Calculated properties

Task: estimate the ωB97M(2)//PBE0-D3(BJ) result for the gas-phase reaction MoOCl3 + NH3 → MoOCl2(NH2) + HCl (remark: not checked against measurements; the saddle lies below the separated products; the barrier from the reactants' complex may be much higher).
Answer: activation enthalpy at 298 K (one step, from separated reactants) 36.3 kJ/mol

Task: estimate the r2SCAN-D4//PBE0-D3(BJ) result for the gas-phase reaction SiH3Cl + H2O → SiH2Cl(OH) + H2 (remark: not checked against measurements; the barrier from the reactants' complex may be much higher).
Answer: activation enthalpy at 298 K (one step, from separated reactants) 112.8 kJ/mol